Cu$_{2}$AuZr [#25] by EAM (force field) (remark: doubtful: it relaxed to a cell whose proportions differ from the given one's by over 8%) => bulk modulus 122 GPa
VHfSe$_{2}$Te$_{2}$ [#10] by rVV10 => bulk modulus 35 GPa
IrBa$_{2}$O$_{6}$ [#225] by MACE-MPA-0 (machine-learned potential) => bulk modulus 53 GPa
ScRuGa [Cmcm] by MACE-MPA-0 (machine-learned potential) => bulk modulus 89 GPa